Simulation summary

| Compound | Symmetry | Method | Remark | Directionally averaged hole effective mass (harmonic mean) [m₀] |
|---|---|---|---|---|
| Al2 In1 Sc1 Se6 | Cm, no. 8 | LDA | doubtful | 0.813 |
| F6 Li2 Zr1 | P-31m, no. 162 | LDA | doubtful | 2.101 |